Calculated properties

Q: What does DFT (r2SCAN) give for CsKLiSb in P21/m?
A: The electron effective mass is 0.23 m_e.